{"formula": "in-plane diffusion of H in the Σ = 7 (321)[-111] symmetric tilt grain boundary of Rh (fcc)", "xc": "r2SCAN", "remark": "this method missed its lab check", "substitutional hydrogen energy relative to the most stable hydrogen state there [eV]": 0.79, "interstitial hydrogen energy relative to the most stable hydrogen state there [eV]": 0.00}